Relaxed structures from a DFT study of interstitial H near the interface of SiO2 on the polar faces of GaN

They can include metastable forms and reference structures, such as a clean host or a free molecule. Learned potentials proposed many of the starting structures, and made any amorphous part.

A periodic cell (Ga79H7N75O73Si33, charge -1), relaxed in r2SCAN:
267
Lattice="11.4786 0 0 -0.4415 11.4701 0 0.483 -0.349 25.1699" pbc="T T T"
N 2.237 8.86 0.403
N 8.404 7.218 0.47
N 4.526 11.116 0.577
N 9.312 4.196 0.668
N 6.188 4.889 0.72
N 3.159 5.743 0.687
N 0.054 6.49 0.681
N 5.351 8.011 0.654
N 1.816 0.468 0.815
N 0.943 3.481 0.821
N 10.643 9.573 0.789
N 7.65 10.352 0.793
N 10.244 1.205 0.879
N 7.124 1.933 0.87
N 4.038 2.736 0.951
Ga 7.949 5.447 1.245
Ga 1.814 7.069 1.24
Ga 10.188 7.745 1.225
Ga 4.007 9.348 1.195
Ga 3.646 0.892 1.326
Ga 11.053 4.749 1.338
Ga 7.133 8.55 1.295
Ga 0.959 10.098 1.296
Ga 6.691 0.119 1.359
Ga 8.901 2.446 1.411
Ga 2.691 4.01 1.426
Ga 4.93 6.207 1.354
Ga 0.496 1.716 1.475
Ga 5.81 3.195 1.51
Ga 9.38 10.898 1.454
N 7.973 5.498 3.23
N 1.816 7.048 3.217
N 10.164 7.776 3.204
N 7.099 8.537 3.24
N 4.004 9.318 3.189
N 0.938 10.075 3.249
N 6.662 0.129 3.311
N 3.594 0.896 3.301
N 11.062 4.725 3.29
N 4.901 6.256 3.29
N 0.503 1.687 3.388
N 8.862 2.449 3.355
N 5.783 3.198 3.42
N 2.683 3.985 3.355
N 9.324 10.853 3.372
Ga 1.827 0.383 3.945
Ga 3.131 5.777 3.945
Ga 0.035 6.525 3.878
Ga 8.416 7.264 3.908
Ga 5.322 8.05 3.904
Ga 2.259 8.815 3.912
Ga 10.65 9.544 3.906
Ga 7.539 10.316 3.935
Ga 4.453 11.082 3.938
Ga 10.202 1.182 3.982
Ga 7.106 1.906 3.995
Ga 3.999 2.681 3.993
Ga 0.914 3.481 3.987
Ga 9.29 4.245 3.95
Ga 6.229 5.002 3.975
N 0.03 6.518 5.836
N 10.632 9.553 5.842
N 1.797 0.382 5.889
N 10.19 1.175 5.909
N 7.083 1.917 5.928
N 3.987 2.686 5.94
N 0.904 3.463 5.915
N 9.278 4.243 5.898
N 6.202 5.003 5.92
N 3.131 5.763 5.889
N 8.393 7.271 5.859
N 5.31 8.042 5.87
N 2.242 8.816 5.867
N 7.509 10.314 5.876
N 4.436 11.085 5.895
Ga 6.642 0.129 6.545
Ga 0.488 1.666 6.547
Ga 8.854 2.444 6.534
Ga 11.055 4.739 6.528
Ga 1.794 7.029 6.508
Ga 10.164 7.783 6.492
Ga 7.071 8.535 6.541
Ga 0.895 10.075 6.537
Ga 9.296 10.832 6.469
Ga 3.549 0.886 6.557
Ga 5.765 3.214 6.56
Ga 2.661 3.989 6.554
Ga 7.958 5.506 6.582
Ga 4.882 6.272 6.589
Ga 4 9.306 6.56
N 1.794 7.021 8.439
N 10.132 7.767 8.415
N 9.26 10.843 8.37
N 6.625 0.143 8.495
N 3.533 0.888 8.51
N 0.489 1.652 8.492
N 8.841 2.439 8.462
N 5.755 3.224 8.507
N 2.638 3.996 8.489
N 11.052 4.719 8.466
N 7.934 5.493 8.539
N 7.048 8.528 8.5
N 3.987 9.305 8.525
N 0.859 10.078 8.481
N 4.878 6.268 8.561
Ga 10.169 1.138 9.037
Ga 0.017 6.528 9.04
Ga 7.083 1.941 9.13
Ga 3.962 2.716 9.076
Ga 9.287 4.211 9.126
Ga 2.173 8.801 9.113
Ga 7.53 10.324 9.078
Ga 4.429 11.098 9.138
Ga 1.77 0.356 9.195
Ga 0.886 3.44 9.162
Ga 3.095 5.764 9.197
Ga 8.391 7.279 9.166
Ga 5.307 8.043 9.246
Ga 10.542 9.557 9.18
Ga 6.18 4.983 9.259
N 0.015 6.582 10.947
N 10.192 1.051 10.95
N 3.941 2.751 10.976
N 9.294 4.168 11.044
N 2.16 8.803 11.022
N 7.612 10.316 11.005
N 7.089 1.945 11.072
N 0.845 3.417 11.12
N 3.095 5.765 11.134
N 4.454 11.116 11.136
N 1.839 0.371 11.216
N 8.415 7.301 11.155
N 6.179 4.971 11.278
N 5.299 8.087 11.283
Ga 9.514 10.64 11.344
Ga 10.233 7.912 11.482
Ga 3.634 1.006 11.617
Ga 11.036 4.787 11.639
Ga 6.741 0.142 11.663
Ga 8.895 2.362 11.687
Ga 3.868 9.357 11.665
Ga 0.399 1.6 11.762
Ga 5.692 3.118 11.763
Ga 2.615 3.974 11.804
Ga 8.019 5.452 11.797
Ga 1.738 7.022 11.8
Ga 7.133 8.624 11.866
Ga 4.823 6.261 11.951
Ga 1.076 10.08 12.05
N 10.71 9.526 12.502
O 5.012 2.181 13.276
H 2.608 3.853 13.327
H 1.65 7.137 13.323
O 6.841 0.025 13.436
O 11.501 0.916 13.431
O 11.1 5.358 13.355
O 2.375 9.903 13.395
O 9.166 2.192 13.469
O 8.432 5.352 13.545
H 10.543 9.547 13.513
O 7.455 9.049 13.623
O 4.836 6.318 13.785
Si 10.105 1.135 14.253
Si 9.835 5.432 14.328
Si 7.329 10.519 14.308
O 8.845 11.178 14.453
Si 5.1 2.521 14.867
O 6.222 3.708 14.995
O 3.327 8.062 15.038
Si 2.75 9.549 14.953
Si 4.039 6.617 15.152
O 9.821 6.828 15.22
O 3.918 10.617 15.181
O 3.616 2.962 15.364
O 10.01 4.277 15.433
O 2.859 5.503 15.353
O 10.534 1.716 15.711
O 6.522 10.484 15.734
O 5.593 1.318 15.83
O 1.022 3.521 15.825
Si 2.557 4.031 15.962
O 1.552 9.681 16.038
O 7.586 5.808 16.1
Si 5.109 11.193 16.092
Si 10.944 3.211 16.181
Si 6.976 4.294 16.3
Si 8.753 6.924 16.428
O 4.951 6.714 16.526
O 8.391 8.508 16.671
O 8.022 3.227 16.917
O 10.615 9.948 16.888
O 5.822 4.446 17.442
Si 0.658 9.644 17.388
O 2.807 4.134 17.536
Si 9.152 9.654 17.545
O 4.662 10.849 17.607
O 10.513 3.313 17.761
O 8.244 10.977 17.83
Si 5.443 5.956 17.891
O 9.316 6.464 17.887
O 0.719 8.213 18.188
Si 8.957 3.201 18.251
O 1.175 10.812 18.411
O 6.768 6.514 18.693
Si 2.914 4.923 18.915
O 4.218 5.894 18.942
O 9.526 9.152 19.048
Si 5.107 -0.144 19.147
O 8.737 1.83 19.065
Si 8.293 6.031 19.078
Si 8.194 0.32 19.172
O 8.476 4.422 19.221
O 1.615 5.858 19.152
O 4.175 1.179 19.32
O 6.618 0.323 19.43
Si 1.117 7.348 19.522
Si 1.382 -0.082 19.921
O 3.082 3.725 19.969
O 1.764 1.478 20.109
O 4.19 10.045 20.051
Si 3.248 2.15 20.248
O 2.348 8.128 20.215
O 10.884 11.126 20.314
Si 9.654 10.089 20.374
O 8.717 6.735 20.464
O 8.356 11.03 20.478
O 11.356 7.12 20.573
Si 2.974 9.431 20.943
O 1.845 10.589 20.993
Si 9.934 7.387 21.303
O 9.799 8.985 21.526
O 3.954 2.212 21.692
O 5.303 0.033 22.334
O 3.244 8.963 22.484
Si 4.804 1.471 22.821
O 9.725 6.761 22.823
O 5.725 8.949 23.377
O 4.875 4.453 23.488
O 11.035 4.562 23.517
O 2.284 5.046 23.523
O 1.097 7.642 23.454
O 6.02 2.226 23.59
O 9.713 2.231 23.583
O 8.322 4.427 23.59
O 6.964 6.572 23.61
O 1.067 1.202 23.696
O 8.323 8.645 23.737
O 7.735 -0.246 23.764
O 4.254 6.895 23.757
Si 2.24 8.714 23.755
O 1.569 10.205 23.826
Ga 5.552 10.681 23.773
O 9.864 10.675 23.798
O 3.648 1.029 23.941
Ga 0.715 5.896 23.897
Si 8.524 7.06 23.888
Si 9.742 3.769 24.016
Ga 6.565 4.005 23.95
Ga 10.802 0.912 24.081
Si 3.733 5.377 24.061
Si 5.709 7.546 24.052
Si 2.25 0.281 24.227
Si 8.397 10.172 24.194
H 11.075 9.346 24.942
H 7.567 1.557 25.014
H 1.44 3.083 24.968
H 4.599 2.423 25.107

A periodic cell (Ga79H7N75O73Si33, charge +1), relaxed in HSE06:
267
Lattice="11.4786 0 0 -0.4415 11.4701 0 0.483 -0.349 25.1699" pbc="T T T"
N 8.463 7.235 0.532
N 2.307 8.879 0.458
N 4.602 11.147 0.62
N 9.389 4.213 0.72
N 3.233 5.763 0.73
N 0.126 6.507 0.74
N 5.418 8.047 0.705
N 6.255 4.911 0.761
N 10.716 9.593 0.846
N 1.895 0.487 0.873
N 10.322 1.218 0.926
N 7.207 1.956 0.916
N 1.019 3.497 0.868
N 7.728 10.385 0.868
N 4.122 2.752 0.983
Ga 4.08 9.382 1.226
Ga 8.021 5.461 1.276
Ga 1.889 7.091 1.274
Ga 10.262 7.765 1.266
Ga 7.205 8.58 1.339
Ga 1.035 10.117 1.334
Ga 6.765 0.145 1.397
Ga 3.728 0.913 1.359
Ga 8.986 2.462 1.45
Ga 2.774 4.025 1.444
Ga 11.131 4.766 1.377
Ga 5.008 6.235 1.378
Ga 0.571 1.733 1.514
Ga 5.891 3.217 1.537
Ga 9.463 10.92 1.508
N 4.106 9.348 3.231
N 3.692 0.92 3.345
N 11.16 4.752 3.338
N 8.074 5.525 3.269
N 5.003 6.287 3.322
N 1.912 7.077 3.258
N 10.264 7.806 3.259
N 7.205 8.566 3.294
N 1.034 10.099 3.297
N 6.767 0.151 3.361
N 0.596 1.708 3.436
N 8.967 2.466 3.405
N 2.781 4.008 3.381
N 9.432 10.876 3.434
N 5.886 3.221 3.451
Ga 3.232 5.803 3.944
Ga 0.135 6.554 3.902
Ga 8.521 7.289 3.941
Ga 5.428 8.081 3.923
Ga 2.364 8.845 3.93
Ga 1.925 0.407 3.968
Ga 10.303 1.2 4.032
Ga 7.208 1.93 4.017
Ga 4.101 2.71 3.999
Ga 1.015 3.504 4.003
Ga 9.388 4.268 3.97
Ga 6.331 5.028 3.982
Ga 10.755 9.57 3.953
Ga 7.651 10.345 3.976
Ga 4.559 11.109 3.961
N 1.915 0.411 5.929
N 1.02 3.49 5.942
N 9.39 4.267 5.927
N 6.328 5.03 5.935
N 3.252 5.797 5.893
N 0.149 6.553 5.88
N 8.526 7.301 5.911
N 5.449 8.079 5.902
N 2.373 8.855 5.896
N 10.765 9.586 5.911
N 7.66 10.349 5.939
N 4.569 11.116 5.931
N 10.31 1.191 5.986
N 7.202 1.942 5.959
N 4.105 2.722 5.952
Ga 3.677 0.923 6.539
Ga 8.966 2.475 6.549
Ga 2.783 4.026 6.535
Ga 11.166 4.766 6.518
Ga 1.928 7.066 6.498
Ga 10.293 7.817 6.53
Ga 9.437 10.849 6.55
Ga 6.78 0.155 6.563
Ga 0.615 1.699 6.567
Ga 5.885 3.243 6.55
Ga 8.076 5.532 6.591
Ga 5.008 6.3 6.561
Ga 7.21 8.572 6.564
Ga 4.133 9.337 6.564
Ga 1.038 10.105 6.561
N 1.955 7.07 8.432
N 6.797 0.16 8.528
N 3.678 0.931 8.494
N 0.637 1.699 8.55
N 8.96 2.466 8.491
N 5.881 3.25 8.505
N 2.768 4.046 8.477
N 11.16 4.753 8.465
N 5.023 6.299 8.531
N 10.29 7.824 8.49
N 7.227 8.578 8.545
N 4.153 9.337 8.549
N 1.044 10.112 8.542
N 9.461 10.842 8.512
N 8.064 5.525 8.568
Ga 10.299 1.19 9.046
Ga 4.085 2.755 9.046
Ga 0.187 6.551 8.994
Ga 7.194 1.968 9.129
Ga 1.024 3.527 9.119
Ga 9.406 4.237 9.132
Ga 2.36 8.818 9.134
Ga 4.574 11.157 9.101
Ga 1.955 0.405 9.184
Ga 6.29 5.008 9.231
Ga 3.25 5.806 9.161
Ga 8.546 7.301 9.176
Ga 5.483 8.049 9.185
Ga 10.776 9.569 9.195
Ga 7.701 10.365 9.156
N 4.025 2.787 10.934
N 0.252 6.55 10.866
N 10.313 1.198 10.963
N 7.163 1.966 11.088
N 0.967 3.529 11.135
N 9.395 4.21 11.082
N 3.272 5.812 11.086
N 2.401 8.832 11.088
N 7.764 10.387 11.124
N 4.557 11.183 11.075
N 8.544 7.292 11.184
N 5.51 8.082 11.238
N 10.819 9.505 11.212
N 1.973 0.43 11.281
N 6.242 4.979 11.251
Ga 0.572 1.703 11.457
Ga 4.151 9.382 11.458
Ga 11.134 4.883 11.598
Ga 10.393 7.635 11.639
Ga 6.809 0.176 11.68
Ga 3.787 1.078 11.724
Ga 8.962 2.42 11.693
Ga 5.754 3.138 11.708
Ga 8.047 5.455 11.749
Ga 9.564 10.9 11.723
Ga 2.775 4.051 11.762
Ga 1.931 7.031 11.777
Ga 7.289 8.638 11.766
Ga 1.102 10.051 11.911
Ga 4.94 6.289 11.97
O 10.646 6.043 13.073
O 4.896 2.03 13.193
H 2.76 3.958 13.289
H 1.716 6.919 13.288
O 10.653 -0.044 13.366
O 8.865 1.921 13.431
O 6.085 11.087 13.363
O 8.177 5.353 13.543
O 1.413 9.689 13.649
O 4.798 6.431 13.796
O 7.46 8.984 13.77
Si 9.598 5.581 14.239
Si 9.697 0.861 14.313
H 7.996 8.385 14.308
Si 6.92 10.443 14.537
Si 4.92 2.4 14.801
O 6.036 3.59 14.9
O 8.657 -0.207 15.002
O 10.095 4.263 14.997
O 3.133 8.068 14.971
Si 2.285 9.446 14.963
O 3.383 10.653 15.017
Si 3.915 6.661 15.136
O 3.468 2.888 15.305
O 2.815 5.458 15.299
O 9.536 6.857 15.253
O 10.561 1.671 15.415
O 5.371 1.148 15.711
O 0.945 3.501 15.673
O 5.898 10.156 15.738
Si 10.862 3.18 15.927
Si 2.463 4.005 15.921
Si 4.57 11.067 16.029
O 7.376 5.75 16.058
Si 6.754 4.235 16.204
O 1.396 9.492 16.292
O 4.783 6.729 16.546
Si 8.495 6.862 16.492
O 7.867 3.204 16.733
O 8.116 8.443 16.668
O 10.393 9.829 16.896
O 5.599 4.385 17.328
O 10.32 3.283 17.466
O 2.609 4.093 17.502
Si 0.4 9.564 17.532
Si 8.925 9.584 17.537
O 4.119 10.826 17.545
O 7.982 10.877 17.729
Si 5.252 5.88 17.873
O 9.118 6.407 17.897
Si 8.802 3.124 18.066
O 0.453 8.157 18.347
O 0.837 10.787 18.516
O 6.6 6.364 18.691
O 8.56 1.74 18.842
Si 2.709 4.836 18.917
O 4.042 5.769 18.928
Si 7.942 0.262 19.035
O 9.279 9.122 19.044
Si 4.811 -0.179 19.079
O 8.347 4.294 19.1
Si 8.126 5.9 19.092
O 6.354 0.266 19.178
O 1.426 5.786 19.17
O 3.936 1.155 19.333
Si 0.958 7.269 19.609
O 2.819 3.629 19.961
O 3.975 10.033 20.038
Si 1.129 -0.174 20.058
O 2.247 8 20.247
O 1.587 1.358 20.316
Si 3.054 2.084 20.331
Si 9.37 10.053 20.38
O 8.08 11.019 20.374
O 8.592 6.555 20.479
O 10.625 11.06 20.458
O 11.214 7.085 20.675
Si 2.818 9.34 20.951
O 1.602 10.4 21.034
Si 9.754 7.32 21.318
O 9.457 8.904 21.491
O 3.891 2.2 21.705
O 5.35 0.078 22.346
O 3.216 8.925 22.471
Si 4.811 1.504 22.821
O 9.645 6.746 22.849
O 5.724 8.988 23.424
O 4.941 4.53 23.503
O 6.019 2.278 23.58
O 9.792 2.251 23.64
O 11.07 4.61 23.563
O 2.343 5.068 23.579
O 1.118 7.666 23.55
O 8.37 4.429 23.66
O 6.974 6.59 23.677
O 7.795 -0.227 23.833
O 1.13 1.201 23.761
O 4.274 6.95 23.831
Si 2.29 8.713 23.804
Ga 5.608 10.73 23.782
Ga 0.775 5.911 23.947
O 8.321 8.657 23.857
O 1.659 10.217 23.895
O 9.914 10.671 23.851
O 3.707 1.043 23.983
Ga 6.608 4.032 23.974
Si 8.526 7.072 23.966
Ga 10.863 0.911 24.119
Si 9.8 3.789 24.065
Si 3.79 5.416 24.102
Si 5.74 7.59 24.104
Si 2.319 0.293 24.286
Si 8.451 10.189 24.27
H 1.51 3.091 25.017
H 11.144 9.367 25.002
H 7.665 1.572 25.062
H 4.692 2.421 25.139

A periodic cell (Ga79H7N75O73Si33, net moment 1 μB), relaxed in HSE06:
267
Lattice="11.4786 0 0 -0.4415 11.4701 0 0.483 -0.349 25.1699" pbc="T T T"
N 2.312 8.885 0.449
N 8.469 7.243 0.528
N 4.609 11.154 0.615
N 9.396 4.22 0.71
N 3.239 5.77 0.724
N 0.131 6.513 0.735
N 5.425 8.055 0.7
N 6.262 4.918 0.752
N 10.723 9.601 0.838
N 1.903 0.494 0.864
N 10.328 1.225 0.916
N 7.213 1.962 0.907
N 1.026 3.505 0.859
N 7.734 10.393 0.86
N 4.13 2.758 0.973
Ga 4.086 9.39 1.228
Ga 8.028 5.468 1.277
Ga 1.895 7.098 1.274
Ga 10.27 7.774 1.268
Ga 7.212 8.589 1.341
Ga 1.041 10.125 1.333
Ga 6.772 0.153 1.4
Ga 3.734 0.921 1.361
Ga 8.993 2.469 1.447
Ga 2.781 4.031 1.442
Ga 11.137 4.773 1.376
Ga 5.015 6.242 1.377
Ga 0.578 1.741 1.508
Ga 5.898 3.224 1.534
Ga 9.47 10.927 1.505
N 4.113 9.357 3.224
N 3.701 0.927 3.336
N 11.167 4.76 3.329
N 8.083 5.532 3.263
N 5.012 6.295 3.315
N 1.921 7.086 3.251
N 10.272 7.815 3.253
N 7.214 8.575 3.29
N 1.042 10.107 3.289
N 6.777 0.159 3.357
N 0.605 1.716 3.423
N 8.976 2.475 3.394
N 5.897 3.228 3.444
N 2.791 4.016 3.372
N 9.44 10.884 3.425
Ga 3.24 5.811 3.945
Ga 0.143 6.561 3.905
Ga 8.53 7.296 3.944
Ga 5.437 8.089 3.925
Ga 2.371 8.854 3.933
Ga 1.933 0.416 3.968
Ga 10.313 1.208 4.033
Ga 7.22 1.939 4.021
Ga 4.111 2.717 4.001
Ga 1.024 3.511 4.002
Ga 9.397 4.274 3.974
Ga 6.341 5.035 3.985
Ga 10.763 9.58 3.958
Ga 7.662 10.354 3.982
Ga 4.567 11.118 3.965
N 1.924 0.419 5.915
N 4.118 2.729 5.944
N 1.031 3.5 5.929
N 9.4 4.271 5.923
N 6.34 5.037 5.93
N 3.263 5.807 5.886
N 0.158 6.561 5.872
N 8.537 7.307 5.907
N 5.46 8.088 5.896
N 2.382 8.865 5.89
N 10.775 9.597 5.908
N 7.673 10.358 5.937
N 4.579 11.125 5.925
N 10.321 1.199 5.972
N 7.218 1.951 5.956
Ga 3.68 0.931 6.548
Ga 2.792 4.033 6.536
Ga 11.179 4.771 6.525
Ga 1.937 7.075 6.5
Ga 10.304 7.827 6.535
Ga 6.79 0.165 6.567
Ga 0.625 1.708 6.575
Ga 8.986 2.477 6.567
Ga 5.898 3.249 6.556
Ga 8.09 5.537 6.599
Ga 5.019 6.307 6.563
Ga 7.223 8.581 6.569
Ga 4.143 9.346 6.567
Ga 1.049 10.12 6.573
Ga 9.451 10.867 6.565
N 1.965 7.081 8.427
N 6.807 0.171 8.52
N 3.678 0.94 8.489
N 0.652 1.711 8.521
N 8.986 2.467 8.501
N 5.9 3.257 8.503
N 2.784 4.054 8.463
N 11.174 4.761 8.458
N 5.039 6.308 8.524
N 10.301 7.832 8.487
N 7.24 8.587 8.541
N 4.166 9.345 8.541
N 1.056 10.129 8.538
N 9.477 10.861 8.516
N 8.078 5.532 8.569
Ga 4.096 2.762 9.043
Ga 0.198 6.554 8.999
Ga 10.35 1.207 9.111
Ga 7.218 1.974 9.138
Ga 1.036 3.517 9.146
Ga 9.427 4.24 9.143
Ga 2.367 8.834 9.134
Ga 4.579 11.173 9.097
Ga 1.942 0.437 9.24
Ga 6.303 5.014 9.236
Ga 3.261 5.811 9.155
Ga 8.559 7.309 9.18
Ga 5.495 8.058 9.187
Ga 10.79 9.584 9.196
Ga 7.715 10.38 9.157
N 4.045 2.794 10.926
N 0.258 6.57 10.87
N 10.366 1.206 11.006
N 7.184 1.973 11.091
N 1.002 3.568 11.092
N 9.412 4.215 11.089
N 3.293 5.83 11.071
N 2.42 8.837 11.083
N 7.766 10.391 11.114
N 4.574 11.195 11.059
N 8.556 7.298 11.188
N 5.522 8.089 11.238
N 10.83 9.517 11.198
N 1.983 0.431 11.26
N 6.256 4.986 11.254
Ga 4.167 9.398 11.449
Ga 11.17 4.878 11.599
Ga 10.406 7.658 11.63
Ga 6.82 0.183 11.679
Ga 3.77 1.078 11.701
Ga 9.006 2.405 11.703
Ga 5.766 3.136 11.7
Ga 2.776 4.061 11.741
Ga 8.067 5.454 11.749
Ga 9.575 10.917 11.716
Ga 1.946 7.039 11.767
Ga 7.301 8.65 11.763
Ga 0.59 1.771 11.876
Ga 1.12 10.078 11.887
Ga 4.946 6.295 11.967
O 10.668 6.023 13.086
O 4.902 2.02 13.184
H 2.838 4.013 13.27
H 1.748 6.903 13.278
O 6.052 11.044 13.345
O 8.825 1.883 13.436
O 10.049 11.249 13.448
O 8.184 5.356 13.546
O 1.389 9.643 13.628
O 4.779 6.44 13.8
O 7.463 8.988 13.781
Si 9.612 5.562 14.236
Si 9.63 0.816 14.335
H 8.041 8.42 14.309
Si 6.875 10.428 14.542
Si 4.907 2.381 14.786
O 6.022 3.572 14.907
O 10.076 4.238 15.011
O 3.104 8.055 15.012
Si 2.246 9.427 14.951
O 3.328 10.647 15.017
O 8.541 -0.168 15.085
Si 3.894 6.648 15.14
O 3.457 2.869 15.299
O 2.798 5.441 15.309
O 9.541 6.831 15.267
O 10.521 1.629 15.423
O 5.348 1.123 15.7
O 0.928 3.47 15.69
O 5.831 10.106 15.72
Si 10.842 3.138 15.917
Si 2.446 3.979 15.912
Si 4.529 11.047 16.015
O 7.365 5.725 16.069
Si 6.741 4.211 16.209
O 1.345 9.488 16.277
Si 8.487 6.836 16.488
O 4.768 6.703 16.554
O 7.849 3.176 16.743
O 8.095 8.416 16.669
O 10.351 9.832 16.911
O 5.591 4.359 17.339
O 10.307 3.246 17.466
O 2.607 4.064 17.497
Si 0.366 9.564 17.524
Si 8.885 9.563 17.541
O 4.094 10.817 17.541
O 7.924 10.84 17.75
Si 5.238 5.854 17.877
O 9.103 6.39 17.902
Si 8.792 3.096 18.066
O 0.427 8.161 18.349
O 0.813 10.787 18.509
O 6.584 6.337 18.705
O 8.543 1.714 18.85
Si 2.688 4.818 18.904
O 4.028 5.741 18.934
Si 7.907 0.244 19.047
O 9.242 9.099 19.049
Si 4.778 -0.18 19.068
O 8.342 4.27 19.103
O 1.408 5.778 19.138
Si 8.114 5.875 19.094
O 6.319 0.268 19.196
O 3.899 1.156 19.311
Si 0.942 7.258 19.593
O 2.767 3.619 19.964
O 3.937 10.039 20.034
Si 1.1 -0.191 20.055
O 2.239 7.976 20.233
O 1.571 1.333 20.338
Si 3.03 2.076 20.326
Si 9.341 10.037 20.377
O 8.046 10.996 20.385
O 10.59 11.055 20.441
O 8.585 6.532 20.482
O 11.206 7.068 20.668
Si 2.791 9.323 20.94
O 1.553 10.357 21.025
Si 9.746 7.305 21.312
O 9.452 8.889 21.487
O 3.897 2.196 21.682
O 5.346 0.076 22.346
O 3.208 8.912 22.456
Si 4.814 1.509 22.807
O 9.644 6.745 22.848
O 5.724 8.994 23.418
O 4.943 4.533 23.498
O 1.113 7.676 23.549
O 6.026 2.285 23.555
O 9.804 2.258 23.627
O 8.373 4.427 23.647
O 11.075 4.617 23.552
O 2.348 5.082 23.571
O 1.134 1.204 23.749
O 6.979 6.598 23.673
O 7.798 -0.222 23.821
O 4.283 6.955 23.825
Si 2.292 8.717 23.8
O 8.325 8.664 23.85
Ga 5.611 10.737 23.785
O 9.916 10.678 23.838
Ga 0.777 5.919 23.947
O 1.677 10.228 23.881
O 3.708 1.064 23.971
Ga 6.612 4.035 23.97
Si 8.53 7.08 23.966
Ga 10.868 0.917 24.115
Si 9.806 3.795 24.057
Si 3.795 5.423 24.1
Si 5.745 7.598 24.103
Si 2.327 0.303 24.28
Si 8.455 10.197 24.264
H 1.517 3.101 25.008
H 11.151 9.371 24.993
H 7.673 1.576 25.053
H 4.696 2.425 25.129
